Within r2SCAN+rVV10, BaCa4Te5 (I4/mmm, No. 139) is found to have a density of 4.50 g/cm³ and a cohesive energy of 4.27 eV/atom. Within r2SCAN+U, MnV2O7 (R-3, No. 148) is found to have a density of 2.95 g/cm³ and an energy above competing phases of 8 meV/atom. CuGa3S5 (C2) was studied in r2SCAN meta-GGA, where its density equals 3.92 g/cm³, its energy above competing phases equals -4 meV/atom and its cohesive energy equals 3.79 eV/atom. NdZnGa (P6_3mc, No. 186) was studied in GGA-PBEsol, where its density equals 7.36 g/cm³ and its states at Fermi level equals 0.14 per eV per atom.